Calculated properties

Within GGA-PBEsol, neutral antisite Bi on the Te sublattice (site 3 of 3) in tin bismuth telluride Sn4BiTe5 in R-3m (supercell of 30 atoms) (remark: doubtful: it relaxed to a cell whose proportions differ from the given one's by over 8%) is found to have a density of states within about 0.4 eV of the Fermi level of 0.383 states/eV per atom.

Within LDA, Sb substituting for Ta (13-fold site) in Ta2Se in P4/nmm (25% Sb) (remark: doubtful: the average over energy may be far from the value at the Fermi level itself, and can even change the other way) is found to have a density of states within about 0.4 eV of the Fermi level of 0.545 states/eV per atom.

A neutral vacancy on the Sr sublattice in ordered Sr0.5Ca0.5ZnSi in P-3m1 (supercell of 24 atoms) was studied in r²SCAN, where its density of states within about 0.4 eV of the Fermi level equals 0.388 states/eV per atom.

A neutral Al vacancy in WMnFeAl in F-43m (32-atom cell) was studied in HSE12s, where its density of states within about 0.4 eV of the Fermi level equals 0.369 states/eV per atom, its spin polarisation near the Fermi level equals -10.46 %, its net spin moment of the cell equals 42.91 μB and its largest spin moment on one atom equals 3.813 μB.

Within r²SCAN, a neutral vacancy on the In sublattice (site 4 of 6) in In6P2As3Sb in P3m1 (supercell of 36 atoms) is found to have a density of states within about 0.4 eV of the Fermi level of 0.344 states/eV per atom.

W incorporated on the Sc sublattice in NiAs-type scandium monotelluride in P63/mmc (sublattice concentration 1/24) was studied in r²SCAN, where its density of states within about 0.4 eV of the Fermi level equals 0.754 states/eV per atom.

Within HSE, In incorporated on the Nb sublattice (7-fold site) in niobium boride Nb3B4 in C2/m (sublattice concentration 1/15) is found to have a density of states within about 0.4 eV of the Fermi level of 0.222 states/eV per atom.

Within OFR2, MoSi2C3 in P63mc is found to have a density of states within about 0.4 eV of the Fermi level of 0.309 states/eV per atom.

A neutral Ca vacancy (site 1 of 2) in Ca2Au2PSb in P3m1 (24-atom cell) was studied in r2SCAN+SOC (remark: doubtful), where its density of states within about 0.4 eV of the Fermi level equals 0.250 states/eV per atom.

Ag incorporated on the Ru sublattice in Ta-Mo-Ru-Pt compound TaMoRu3Pt3 in P-6m2 (sublattice concentration 1/9) was studied in SCAN+rVV10, where its density of states within about 0.4 eV of the Fermi level equals 0.571 states/eV per atom.

Within r²SCAN, the Ba-Ru-Pd-Au compound Ba3RuPd4Au4 in P2 is found to have a density of states within about 0.4 eV of the Fermi level of 0.576 states/eV per atom.

Within AM05, the Ta-Mn-Ni-Rh compound TaMnNi3Rh3 in Amm2 is found to have a density of states within about 0.4 eV of the Fermi level of 1.021 states/eV per atom, a spin polarisation near the Fermi level of 12.73 % and a largest spin moment on one atom of 3.291 μB.

Vanadium incorporated on the Hf sublattice in hafnium zirconium chromium nitride Hf2Zr3CrN6 in P-3m1 (sublattice concentration 1/6) was studied in GGA-PBEsol, where its density of states within about 0.4 eV of the Fermi level equals 0.323 states/eV per atom, its spin polarisation near the Fermi level equals -8.21 %, its net spin moment of the cell equals 6.387 μB and its largest spin moment on one atom equals 1.869 μB.

the Mn-Ni-Zn compound MnNi6Zn in P4/mmm was studied in r²SCAN, where its density of states within about 0.4 eV of the Fermi level equals 0.701 states/eV per atom, its spin polarisation near the Fermi level equals -42.86 % and its largest spin moment on one atom equals 3.565 μB.

the Pd-Au compound Pd3Au7 in C2/m was studied in GGA-PBEsol, where its density of states within about 0.4 eV of the Fermi level equals 0.405 states/eV per atom, its shear modulus (Hill average) equals 40.71 GPa, its Young's modulus (Hill average) equals 113.8 GPa and its Poisson's ratio (Hill average) equals 0.397.

Within r2SCAN-L, Ni incorporated on the Cr sublattice in Cr-Rh compound CrRh3 in P63/mmc (dopant: Ni, 25%) (remark: doubtful) is found to have a density of states within about 0.4 eV of the Fermi level of 1.197 states/eV per atom, a spin polarisation near the Fermi level of 24.19 %, a net spin moment of the cell of 2.025 μB and a largest spin moment on one atom of 1.913 μB.